Calculated properties

crystal, space group, functional, E_f [eV/atom]
Hf4Os5Al, "P4/mmm, #123", DFT-r2SCAN, -0.70
K2HfTe3, C2/m, DFT-r2SCAN, -1.19
SrMnTeO6, "P312, #149", DFT-r2SCAN, -2.05
BaSrSmSbO6, "F-43m, #216", DFT-r2SCAN, -2.85